Calculated properties

GGA-PBE run on Cs2TiBrI2Cl3 [Cm] (remark: doubtful: it includes the strain energy of another functional's geometry) finished: energy of mixing from Cs2TiBrI5 and Cs2TiBrCl5 in the I4mm structure = 5.845 meV/atom